Simulation summary

[r2SCAN+rVV10] C13H9BrN2 [P-1]: C45 = -0.1 GPa, C46 = -0.2 GPa, C56 = 0.6 GPa
[r2SCAN] MoPt2-type WPt2: C11 = 527 GPa, C12 = 259 GPa, C13 = 149 GPa, C22 = 468 GPa, C23 = 244 GPa, C33 = 552 GPa
[r2SCAN] Mg2PdSi2 [#12]: C46 = 12.2 GPa
[r2SCAN] Ca3InN3 [P63/m]: C11 = 147 GPa, C12 = 49.7 GPa, C13 = 43.6 GPa, C33 = 155 GPa, C44 = 54.7 GPa
[r2SCAN] CrSn3(PO4)6 [#146]: C11 = 125 GPa, C12 = 22.0 GPa, C13 = 42.9 GPa, C33 = 84.4 GPa, C44 = 34.8 GPa, C14 = -4.6 GPa
[r2SCAN] La4PdCu [#124]: C11 = 64.3 GPa, C12 = 47.0 GPa, C13 = 30.6 GPa, C33 = 53.3 GPa, C44 = 7.5 GPa, C66 = 14.4 GPa
[r2SCAN+rVV10] La3Te2S [#164]: C11 = 107 GPa, C12 = 36.0 GPa, C13 = 58.3 GPa, C33 = 88.3 GPa, C44 = 55.5 GPa, C14 = 28.0 GPa
[r2SCAN+rVV10] C13H10ClNO3S [P-1]: C44 = 9.8 GPa, C55 = 9.4 GPa, C66 = 4.7 GPa, C14 = 0.2 GPa, C15 = 0.2 GPa, C16 = 0.4 GPa
[r2SCAN] Pt3Si [C2/m]: C46 = 5.6 GPa
[r2SCAN] Pd4InSb3 [#44]: C44 = 57.5 GPa, C55 = 17.0 GPa, C66 = 55.9 GPa
[r2SCAN] Ca4DyO(BO3)3 [#8]: C44 = 28.4 GPa, C55 = 46.9 GPa, C66 = 55.5 GPa, C15 = 5.2 GPa, C25 = 0.7 GPa, C35 = 4.5 GPa
[r2SCAN] Mn3NiAl4 [#123]: C11 = 210 GPa, C12 = 35.1 GPa, C13 = 78.9 GPa, C33 = 129 GPa, C44 = 127 GPa, C66 = 91.3 GPa
[r2SCAN] V2AuN [#166]: C11 = 351 GPa, C12 = 121 GPa, C13 = 125 GPa, C33 = 319 GPa, C44 = 95.5 GPa, C14 = 28.3 GPa
[r2SCAN+rVV10] Cs2NaScSb2 [#72]: C44 = 4.8 GPa, C55 = 14.3 GPa, C66 = 4.8 GPa
[r2SCAN] ZrAg2 [#63]: C11 = 178 GPa, C12 = 103 GPa, C13 = 72.5 GPa, C22 = 194 GPa, C23 = 71.2 GPa, C33 = 196 GPa
[r2SCAN+rVV10] C3H9Al3NO14P3 [Cc]: C44 = 32.0 GPa, C55 = 30.2 GPa, C66 = 25.7 GPa, C15 = -2.3 GPa, C25 = -5.0 GPa, C35 = -3.9 GPa
[r2SCAN] Mg4PdPt5 [#47]: C11 = 251 GPa, C12 = 124 GPa, C13 = 81.5 GPa, C22 = 184 GPa, C23 = 135 GPa, C33 = 260 GPa
[r2SCAN] Sr3Zn3Al8 [Immm]: C11 = 107 GPa, C12 = 42.7 GPa, C13 = 27.9 GPa, C22 = 77.3 GPa, C23 = 40.0 GPa, C33 = 89.8 GPa
[r2SCAN] Ca2LaBiO6 [P21/c]: C44 = 49.2 GPa, C55 = 52.2 GPa, C66 = 56.8 GPa, C15 = 6.4 GPa, C25 = 14.7 GPa, C35 = -12.8 GPa
[r2SCAN] KPrF4 [#62]: C11 = 106 GPa, C12 = 49.7 GPa, C13 = 46.3 GPa, C22 = 136 GPa, C23 = 36.3 GPa, C33 = 79.4 GPa
[r2SCAN+U] SrVF5 [C2/c]: C44 = 32.9 GPa, C55 = 50.1 GPa, C66 = 15.3 GPa, C15 = 51.8 GPa, C25 = -18.4 GPa, C35 = -24.3 GPa
[r2SCAN] TaNiP8 [#163]: C11 = 267 GPa, C12 = 72.8 GPa, C13 = 68.8 GPa, C33 = 286 GPa, C44 = 99.3 GPa, C15 = 17.8 GPa
[r2SCAN] Y3CS2 [#71]: C11 = 208 GPa, C12 = 35.3 GPa, C13 = 75.1 GPa, C22 = 246 GPa, C23 = 39.0 GPa, C33 = 183 GPa
[r2SCAN] WPd4 [I4/m]: C16 = -27.8 GPa